Compound & Space group & Method & Remark & Result & experiment \\
\hline
HoRb$_{2}$S$_{4}$Tm & #10 & hybrid DFT (HSE06) & 4f levels left out & theoretical smallest direct gap 3.22 eV & - \\
CsCeNb2O7 & P4/mmm & r²SCAN+U & - & volume per atom 15.6 A^3/atom & - \\
Al$_{3}$Ta$_{2}$Zn$_{3}$ & #47 & DFT (r2SCAN) & - & unscreened Drude ħω_p 5.32 eV; lowest bare plasma energy over all polarisations 5.23 eV; lowest bulk plasmon energy 17.14 eV; solar absorptance of an opaque sample 46 %; daylight transmission at 10 nm thickness 27 %; spectral width of the indefinite-permittivity range 0.00 eV & - \\
Ba$_{3}$Sb$_{2}$ (tribarium diantimonide) & #164 & r²SCAN+rVV10 & - & E_above_hull 23 meV per atom; cohesive energy 3.73 eV atom⁻¹; density ρ 4.95 g/cm³; formation energy with SOC -1.279 eV atom⁻¹ & Ba3Sb2 (phase not stated): formation enthalpy = -175 kcal/mol (298 K) \\